Computed values

crystal  space group  system  functional  remark  result
tetragonal MoNi₂Cu  P4/mmm  -  DFT-PBEsol  -  electronic density of states near the Fermi level (within about 0.2 eV) 0.737 states/eV per atom; average v_F 3.691 10⁵ m/s; G_H 89.77 GPa; E_VRH 237.5 GPa; C11 371.0 GPa; C12 107.2 GPa
HfAu2Zn  -  (110) film, about 9 Å thick, with Sc for the outermost Hf  DFT-PBEsol  doubtful  electronic density of states near the Fermi level (within about 0.2 eV) 0.579 states/eV per atom
(001)-oriented orthorhombic MgRhIn₂ surface  Cmcm  4.2 Å thick  HSEsol  doubtful  electronic density of states near the Fermi level (within about 0.2 eV) 0.785 states/eV per atom
(001)-oriented tetragonal CeTeCl surface  P4/nmm  8.1 Å thick  WC  -  electronic density of states near the Fermi level (within about 0.2 eV) 3.395 states/eV per atom; spin polarisation in the vicinity of the Fermi level 99.58 %; highest spin magnetic moment among all atomic sites 1.001 μ_B
(10-10)-oriented hexagonal CrRu₂ surface  P6₃/mmc  3.6 Å thick  DFT-PBEsol  -  electronic density of states near the Fermi level (within about 0.2 eV) 1.222 states/eV per atom
(110)-oriented cubic CaPtPdIn surface  F-43m  4.7 Å thick  hybrid DFT (HSE06)  doubtful  electronic density of states near the Fermi level (within about 0.2 eV) 0.258 states/eV per atom
SrAu6Si  R-3m  (10-10) surface, 9.7 Å film  vdW-DF2  doubtful  electronic density of states near the Fermi level (within about 0.2 eV) 0.353 states/eV per atom
orthorhombic Ni₃Al (trinickel aluminide)  Pmmn  (100) facet, 6.1 Å thick  MS-PBEl  -  electronic density of states near the Fermi level (within about 0.2 eV) 1.412 states/eV per atom
Sc₄SiPS₂  -  (100) slab, thickness t ≈ 10 Å  WC  doubtful  electronic density of states near the Fermi level (within about 0.2 eV) 0.287 states/eV per atom
(100)-oriented orthorhombic NbIr surface  Pmma  13.7 Å thick  DFT-PBEsol  -  electronic density of states near the Fermi level (within about 0.2 eV) 0.640 states/eV per atom
(11-20)-oriented rhombohedral Mn₂Fe₄Ni surface  R-3m  4.8 Å thick  DFT-PBEsol  doubtful  electronic density of states near the Fermi level (within about 0.2 eV) 1.420 states/eV per atom; spin polarisation in the vicinity of the Fermi level -0.61 %; highest spin magnetic moment among all atomic sites 3.151 μ_B
Ag2SbS3  Imm2  -  hybrid DFT (HSE06)  doubtful: the cell's symmetry or starting geometry may have kept it from a lower structure  electronic density of states near the Fermi level (within about 0.2 eV) 0.088 states/eV per atom
(0001)-oriented hexagonal RuRh₃ surface  P6₃/mmc  8.6 Å thick  hybrid DFT (HSE06)  -  electronic density of states near the Fermi level (within about 0.2 eV) 1.010 states/eV per atom
(100)-oriented tetragonal Pd₅Ag₄ surface  I4/mmm  12.6 Å thick  DFT (r2SCAN)  -  electronic density of states near the Fermi level (within about 0.2 eV) 0.643 states/eV per atom
(110)-oriented orthorhombic RhPtPd₂Ga₂ surface  Pmc2₁  3.6 Å thick  hybrid DFT (HSE06)  -  electronic density of states near the Fermi level (within about 0.2 eV) 0.490 states/eV per atom
(001)-oriented tetragonal Zr₄TaN₄ surface  I4/m  4.6 Å thick  rev-vdW-DF2  -  electronic density of states near the Fermi level (within about 0.2 eV) 0.507 states/eV per atom
(10-10)-oriented hexagonal Sr₂Pt₃Zn₆ surface  P-62m  13.3 Å thick  DFT (r2SCAN)  -  electronic density of states near the Fermi level (within about 0.2 eV) 0.399 states/eV per atom
tetragonal Sc₅Bi₄Se  I4/mmm  -  DFT (r2SCAN)  -  electronic density of states near the Fermi level (within about 0.2 eV) 0.285 states/eV per atom
Pt7ZnSi2  I4/mmm  (100) surface, 7.9 Å film  hybrid DFT (HSE06)  -  electronic density of states near the Fermi level (within about 0.2 eV) 0.398 states/eV per atom
(110)-oriented tetragonal Ti₂FeIn surface  P4/mmm  8.2 Å thick  DFT-PBEsol  -  electronic density of states near the Fermi level (within about 0.2 eV) 0.936 states/eV per atom
MoPd₅  -  (10-10) slab, thickness ≈ 8 Å, indexed as {11-20} in the underlying hexagonal cell, Pt substituted for the outermost Pd  SCAN+rVV10  -  electronic density of states near the Fermi level (within about 0.2 eV) 1.020 states/eV per atom
(11-20)-oriented rhombohedral Sc₄IrCu₂In surface  R-3m  4.6 Å thick  DFT (r2SCAN)  -  electronic density of states near the Fermi level (within about 0.2 eV) 0.885 states/eV per atom
tetragonal Sc₃VRu₄  P4/mmm  -  GAM  -  electronic density of states near the Fermi level (within about 0.2 eV) 0.579 states/eV per atom
(010)-oriented monoclinic Ru₂CoNiGe₄ surface  Cm  5.6 Å thick  vdW-DF-cx  -  electronic density of states near the Fermi level (within about 0.2 eV) 0.647 states/eV per atom
(001)-oriented monoclinic Zr₂RhAu₆ surface  C2/m  6.2 Å thick  DFT (r2SCAN)  doubtful  electronic density of states near the Fermi level (within about 0.2 eV) 0.701 states/eV per atom
(010)-oriented monoclinic Y₆C₂NTe₃ surface  C2/m  16.9 Å thick  r2SCAN+SOC  -  electronic density of states near the Fermi level (within about 0.2 eV) 0.356 states/eV per atom
(110)-oriented tetragonal La₂AgCu surface  P4/mmm  7.9 Å thick  hybrid DFT (HSE06)  -  electronic density of states near the Fermi level (within about 0.2 eV) 0.849 states/eV per atom
Mg3Ru2PtSn3  P-62m  (10-10) surface, 12.9 Å film  DFT (r2SCAN)  doubtful  electronic density of states near the Fermi level (within about 0.2 eV) 0.505 states/eV per atom
(010)-oriented monoclinic La₆Te₃SeS₂ surface  C2/m  19.3 Å thick  vdW-DF  -  electronic density of states near the Fermi level (within about 0.2 eV) 0.638 states/eV per atom
tetragonal CaCoPdGe₂  I-4m2  -  hybrid DFT (HSE06)  -  electronic density of states near the Fermi level (within about 0.2 eV) 0.349 states/eV per atom; spin polarisation in the vicinity of the Fermi level 5.65 %; highest spin magnetic moment among all atomic sites 1.817 μ_B
Nb5Te4  I4/m  (101) surface, 3.4 Å film  SOGGA  -  electronic density of states near the Fermi level (within about 0.2 eV) 0.590 states/eV per atom
LaIrAl₃  -  (100) slab, roughly 9 Å in thickness, outermost Al sites occupied by Ga  DFT-PBEsol  doubtful  electronic density of states near the Fermi level (within about 0.2 eV) 0.618 states/eV per atom